First-principles data

a shorted capacitor of wurtzite Al0.67Sc0.33N (0001) on W(110) and under Al(111) (8 cation planes thick, ordered alloy with zigzag chains of the rarer cation, bcc W and fcc Al strained to fit the film, abrupt single-domain model) was studied in r²SCAN+rVV10 (remark: not checked against measurements), where its lower principal strain of the bottom electrode to fit the film (positive if tensile) equals -4.7 %, its higher principal strain of the bottom electrode to fit the film (positive if tensile) equals 3.2 %, its lower principal strain of the top electrode to fit the film (positive if tensile) equals 0.0 % and its higher principal strain of the top electrode to fit the film (positive if tensile) equals 0.5 %.